Al₃GaInSb₅ (Cm) (under biaxial strain of +1.6% in the (001) plane) was studied in r2SCAN+rVV10, where its hole mass (harmonic mean over directions) equals 0.143 m_e.
Within PBEsol, Au₂Ga₂SSe₃ (Fmm2) is found to have a hole mass (harmonic mean over directions) of 0.521 m_e.
Within HSE06, YGeTaO6 (P312) (-2% biaxial strain in the (0001) plane) (remark: doubtful) is found to have a hole mass (harmonic mean over directions) of 2.018 m_e.
Ga₄S₃Te (Pm) (+2.25% shear, axes [100] and [010]) was studied in rev-vdW-DF2, where its hole mass (harmonic mean over directions) equals 0.340 m_e, its energy relative to the unstrained cell equals 1.248 meV/atom and its shear stress equals 0.735 GPa.
wurtzite-stannite Cu₂MgS₄Si (under biaxial strain of +1.5% in the (100) plane) was studied in r²SCAN, where its hole mass (harmonic mean over directions) equals 0.958 m_e, its energy relative to the unstrained cell equals 3.047 meV/atom and its mean in-plane stress, positive in tension equals 1.881 GPa.
Ac₂HfN₂S₂ (I4/mmm) (+3% uniaxial strain parallel to [001]) was studied in MN15-L (remark: doubtful), where its hole mass (harmonic mean over directions) equals 0.380 m_e.
BaMgYTaO6 (F-43m) was studied in PBEsol, where its hole mass (harmonic mean over directions) equals 1.220 m_e.
F₆FeRb (R3̄) was studied in PBEsol, where its hole mass (harmonic mean over directions) equals 4.395 m_e, its largest spin moment on one atom equals 2.300 μB, its shear modulus (Hill average) equals 7.80 GPa, its Young's modulus (Hill average) equals 20.16 GPa, its elastic constant C11 equals 29.83 GPa and its elastic constant C12 equals 11.34 GPa.